Ba3 O6 Se1 [R-3]
functional: PBE0
atomic volume: 16 A^3/atom

Ca3IrC4 [C2/m]
functional: DFT-HSE06
atomic volume: 16 A^3/atom

PbZn3Te4 [P-43m]
functional: DFT-HSE06
atomic volume: 33 A^3/atom

Au2 Ba1 In2 Mg1 [P-3m1]
functional: DFT-PBEsol
atomic volume: 25 A^3/atom

Au2 In1 Y3 [P4/mmm], +1% biaxial strain in the (100) plane
functional: MS-B86bl
atomic volume: 25 A^3/atom

Sn3Pb3Si2 [P3m1], +1% biaxial strain in the (0001) plane
functional: DFT-r2SCAN
atomic volume: 34 A^3/atom

Al1 As2 B6 P5 [R3m]
functional: PET-OMat-S (machine-learned potential)
atomic volume: 13 A^3/atom

B1 Cl1 La2 [R-3m]
functional: LAK
atomic volume: 27 A^3/atom

Al1 La1 S1 Se1 [Pm], +1.6% biaxial strain in the (001) plane
functional: PET-OMAD-S (machine-learned potential)
atomic volume: 24 A^3/atom

Bi1 O6 Pb1 Pt1 [P312]
functional: MACE-MPA-0 (machine-learned potential)
atomic volume: 15 A^3/atom

cobalt monosilicide [R-3m]
functional: HSE12s
atomic volume: 12 A^3/atom

Ge1 S1 Y1 [P4/nmm]
functional: optB88-vdW
atomic volume: 21 A^3/atom